## Ti₂NbC₃ (Pnma, orthorhombic)
r2SCAN results
interband ε2 averaged over 800–2500 nm: 10

## ZrTiNi (Pnma, orthorhombic)
r2SCAN results
interband ε2 averaged over 800–2500 nm: 38

## Hf₂FePt (P4/mmm, tetragonal)
r2SCAN results
interband ε2 averaged over 800–2500 nm: 25

## Zr₅Bi₂ (C2/c, monoclinic)
r2SCAN results
interband ε2 averaged over 800–2500 nm: 39